Calculated properties

Compound; Symmetry; System; Theory; Energy relative to the P4/nmm structure [meV/atom]
tetragonal O5PV; No. 129; starting from the P4/n structure; LAK; 0.01